{"formula": "Si:P (20 nm, 4×10²⁰ cm⁻³) on Si:B (1×10¹⁸ cm⁻³) annealed for 0.0015 s at 1250 °C", "xc": "VASP (LDA)", "drive-in [nm]": 5.90, "sheet resistance [Ω/sq]": 234, "slope at the junction [nm/decade]": 0.845, "active dopant at the surface [10¹⁹ cm⁻³]": 35.4}